formula, space group, system, theory, result
alpha-quartz SiO2, P3221, "substitutional Au on the Si site, charge -2, spin 1/2, about C1 symmetry, nucleus: O with 2 Si at 1.59 to 1.64 Å, 4.73 Å from the atom with the most spin", HSE06, isotropic ¹⁷O hyperfine constant A_iso -7.06 MHz; anisotropic ¹⁷O hyperfine coupling constant b (A∥ = a + 2b) -0.98 MHz; ¹⁷O quadrupolar coupling constant CQ -5.31 MHz; EFG asymmetry (Vxx − Vyy)/Vzz 0.24; Voronoi spin population of the atom 0.006 electrons; local s-channel spin population (PAW-sphere projection) 0.001 electrons
m-HfO2, -, "substitutional Co on the Hf site, charge -1, spin 2, about C1 symmetry, nucleus: O with 3 Hf at 2.12 to 2.21 Å and 1 Co at 2.26 Å, 2.26 Å from the atom with the most spin", DD-PBE0 on HSE06 geometries, isotropic ¹⁷O hyperfine constant A_iso -8.51 MHz; anisotropic ¹⁷O hyperfine coupling constant b (A∥ = a + 2b) -2.82 MHz; ¹⁷O quadrupolar coupling constant CQ -1.13 MHz; Voronoi spin population of the atom 0.056 electrons